Simulation summary

r2SCAN run on orthorhombic SnSr2S3Se [Ama2] finished: hole conductivity effective mass (directional harmonic mean) = 1.617 m_e
HISS run on monoclinic Au2Rb3CsHCl [Pm] finished: hole conductivity effective mass (directional harmonic mean) = 0.936 m_e, Hill shear modulus = 5.61 GPa, VRH-averaged elastic modulus E = 14.32 GPa, frequency of the highest optical mode at Γ in the computed cell = 474.3 cm-1, formation energy referenced to the P2/m phases of Cs4Au2HCl and Rb4Au2HCl = 1.175 meV/atom, Poisson's ratio from the Hill-averaged bulk and shear moduli = 0.276
r2SCAN run on Sr2CaSnTe3Se [Pm] finished: hole conductivity effective mass (directional harmonic mean) = 0.721 m_e, frequency of the highest optical mode at Γ in the computed cell = 181.5 cm-1, formation energy referenced to the P2/m phases of Sr2CaSnTe4 and Sr2CaSnSe4 = 12.05 meV/atom
optB86b-vdW run on tetragonal CrSr2O2Cl2 [I4/mmm] (remark: not the ground state) finished: hole conductivity effective mass (directional harmonic mean) = 2.122 m_e, largest atomic spin magnetic moment = 3.451 Bohr magnetons
LMBJ run on monoclinic Sr2Sc2O5 (strontium scandium oxide) [C2/m] (remark: doubtful) finished: hole conductivity effective mass (directional harmonic mean) = 1.832 m_e
LDA run on Ca5MgSSe5 [Cm] finished: hole conductivity effective mass (directional harmonic mean) = 0.377 m_e, formation energy referenced to the C2/m phases of Mg6SSe5 and Ca6SSe5 = 17.60 meV/atom
AM05 run on tetragonal ordered Ca0.8Sr0.2O [I4/m] (remark: doubtful) finished: hole conductivity effective mass (directional harmonic mean) = 0.841 m_e
LDA run on trigonal Be3Hg2ZnS6 (beryllium mercury zinc sulfide) [P3m1] (remark: doubtful: the gap is so narrow that the bands may be inverted) finished: hole conductivity effective mass (directional harmonic mean) = 0.408 m_e
MS-B86bl run on rhombohedral PbB2HfS6 [R-3] finished: hole conductivity effective mass (directional harmonic mean) = 0.670 m_e
PBEsol run on orthorhombic AlGaB2P4 [Amm2] finished: hole conductivity effective mass (directional harmonic mean) = 0.272 m_e, Hill shear modulus = 78.54 GPa, VRH-averaged elastic modulus E = 192.4 GPa, Poisson's ratio from the Hill-averaged bulk and shear moduli = 0.225, empirically estimated Vickers hardness = 11.86 GPa
r2SCAN run on tetragonal ordered Mg0.8Zn0.2Se [I-4m2] finished: hole conductivity effective mass (directional harmonic mean) = 0.593 m_e
r2SCAN run on orthorhombic Sr2HgF6 (strontium mercury fluoride) [Immm] (remark: doubtful) finished: hole conductivity effective mass (directional harmonic mean) = 3.392 m_e
PBEsol run on LiInS2 [R-3m] (remark: doubtful) finished: hole conductivity effective mass (directional harmonic mean) = 0.690 m_e
PBEsol run on monoclinic SnHgLi2SSe3 [Cm] finished: hole conductivity effective mass (directional harmonic mean) = 0.362 m_e, Hill shear modulus = 13.21 GPa, VRH-averaged elastic modulus E = 35.26 GPa, Poisson's ratio from the Hill-averaged bulk and shear moduli = 0.335, polycrystalline longitudinal elastic wave velocity vl = 3.243 km/s
optB88-vdW run on Mg4ZnS5 [R3m] finished: hole conductivity effective mass (directional harmonic mean) = 0.649 m_e
PBEsol run on tetragonal Mg2CdZnS4 (magnesium cadmium zinc sulfide) [I-42m] finished: hole conductivity effective mass (directional harmonic mean) = 0.484 m_e
PBEsol run on CsK4CuO2Se [P4/mmm] (remark: doubtful) finished: hole conductivity effective mass (directional harmonic mean) = 3.272 m_e
HLE16 run on MgCdSi2Sb4 [I-4] finished: hole conductivity effective mass (directional harmonic mean) = 0.137 m_e
mTASK run on orthorhombic Al5PBi2Sb2 [Imm2] finished: hole conductivity effective mass (directional harmonic mean) = 0.217 m_e
HISS run on tetragonal LiFeF4 (lithium iron fluoride) [I-4] (remark: doubtful) finished: hole conductivity effective mass (directional harmonic mean) = 3.848 m_e
rev-vdW-DF2 run on triclinic CdLi2GeSe2S2 [P1] (remark: doubtful) finished: hole conductivity effective mass (directional harmonic mean) = 0.603 m_e
vdW-DF3-opt2 run on rhombohedral CsIF6 [R-3] (remark: doubtful) finished: hole conductivity effective mass (directional harmonic mean) = 3.864 m_e
r2SCAN+rVV10 run on CuBi2F8 [C2/m] (remark: doubtful) finished: hole conductivity effective mass (directional harmonic mean) = 4.002 m_e
r2SCAN run on tetragonal BaLu2ZnSe5 (barium lutetium zinc selenide) [I4/mcm] finished: hole conductivity effective mass (directional harmonic mean) = 0.573 m_e